First-principles data

## a-InGaZnO<sub>4</sub>, Ga atom (bonded to 4 O; 3.79 Å from the defect) at an O vacancy with one H 3.5 Å away (charge -1; as H on metal; the missing O was bonded to 3 In and 1 Zn; the metals nearest to the vacant site are Zn at 1.5 Å, Zn at 1.7 Å, Zn at 1.8 Å, Zn at 2.4 Å and Zn at 3.2 Å)
HSE06 on r²SCAN geometries results
remark: such values missed their lab check; a learned potential made the glass; metals trap two of the electrons, and in HSE06 such forms are almost never as stable as charge +1; includes a lasting rearrangement of the glass
quadrupole coupling C_Q of ⁷¹Ga: 11.2 MHz

## reaction AlH<sub>2</sub>(CH<sub>3</sub>)* → AlH<sub>2</sub>* + CH<sub>3</sub>* on Al/Cu-terminated η2-CuAl(001) (axes b < c < a)
rev-vdW-DF2 results
Al-C distance in the transition state (breaking bond): 2.06 Å
magnitude of the transition state's imaginary frequency (rigid slab): 87 cm-1
net Bader charge on the adsorbate in the transition state: -0.37 e
zero-point correction to the forward barrier: -0.04 eV

## the reaction Ru(PhEt)(chd)* + O* → Ru(cyclo[C(CHCH3)CHCHCHCHCH])(chd)* + OH* on Ru(10-11), PhEt: ethylbenzene, chd: 1,3-cyclohexadiene
harmonic transition-state theory on r²SCAN+rVV10//rev-vdW-DF2 results
remark: the same calculation in rev-vdW-DF2 missed its lab check on barriers; an adsorbate's ring lies on the surface, and has nearly left its metal
log10 of the backward rate constant in s⁻¹ (300 °C, per site at unit coverages): -29.0

## gaseous butyrolactone, name: γ-butyrolactone
binary-encounter-Bethe (BEB) theory on G0W0 levels//ωB97X-D3(BJ) results
remark: not checked against measurements
total electron-impact ionization cross section at 100 eV: 12.2 Å²
total electron-impact ionization cross section at 200 eV: 10.1 Å²
total electron-impact ionization cross section at 500 eV: 6.16 Å²
total electron-impact ionization cross section at 1000 eV: 3.79 Å²